r2SCAN predicts that NaSmS2 (R-3m) (at 300 K) has a lattice thermal conductivity κL of 3.6 W m-1 K-1, a lattice thermal conductivity κl in the absence of isotopic disorder of 3.7 W m-1 K-1, a lattice contribution to the thermal conductivity with 100 nm grains of 2.6 W m-1 K-1, a phonon thermal diffusivity of 2.2 mm²/s, a CV/V of 1.64 MJ/(m³ K) and a heat-capacity-weighted mean anharmonic linewidth relative to frequency (%) of 2.4.

r2SCAN predicts that ScRhF6 (R-3) (at 300 K) has a lattice thermal conductivity κL of 8.4 W m-1 K-1, a lattice thermal conductivity κl in the absence of isotopic disorder of 8.4 W m-1 K-1, a lattice contribution to the thermal conductivity with 100 nm grains of 6.4 W m-1 K-1, a phonon thermal diffusivity of 3.3 mm²/s, a CV/V of 2.56 MJ/(m³ K) and a heat-capacity-weighted mean anharmonic linewidth relative to frequency (%) of 2.2.

r2SCAN gives rhombohedral magnesium oxide (MgO) (#166) (at 600 K) a lattice thermal conductivity κL of 9.9 W m-1 K-1, a lattice thermal conductivity κl in the absence of isotopic disorder of 10 W m-1 K-1, a lattice contribution to the thermal conductivity with 100 nm grains of 8.8 W m-1 K-1, a phonon thermal diffusivity of 2.4 mm²/s, a CV/V of 4.08 MJ/(m³ K) and a heat-capacity-weighted mean anharmonic linewidth relative to frequency (%) of 2.7.

r2SCAN+rVV10 gives trigonal GeInTe3 (#162) (at 600 K) a lattice thermal conductivity κL of 0.89 W m-1 K-1, a lattice thermal conductivity κl in the absence of isotopic disorder of 0.90 W m-1 K-1, a lattice contribution to the thermal conductivity with 100 nm grains of 0.72 W m-1 K-1, a phonon thermal diffusivity of 0.69 mm²/s, a CV/V of 1.29 MJ/(m³ K) and a heat-capacity-weighted mean anharmonic linewidth relative to frequency (%) of 6.3.

r2SCAN gives monoclinic Al3O6Y (#15) (at 600 K) an a-axis lattice thermal conductivity of 4.2 W m-1 K-1, a κ_lat (b axis) of 4.0 W m-1 K-1 and a κL along c of 5.2 W m-1 K-1.

r2SCAN gives CaScS2F (P4/nmm) (at 600 K) an a-axis lattice thermal conductivity of 4.0 W m-1 K-1, a κ_lat (b axis) of 4.0 W m-1 K-1 and a κL along c of 1.9 W m-1 K-1.

r2SCAN gives orthorhombic O4PdTi (#65) (at 300 K) an a-axis lattice thermal conductivity of 13 W m-1 K-1, a κ_lat (b axis) of 13 W m-1 K-1 and a κL along c of 30 W m-1 K-1.

r2SCAN predicts that monoclinic GeMgNa2O4 (#7) (at 600 K) has an a-axis lattice thermal conductivity of 3.6 W m-1 K-1, a κ_lat (b axis) of 3.2 W m-1 K-1 and a κL along c of 4.2 W m-1 K-1.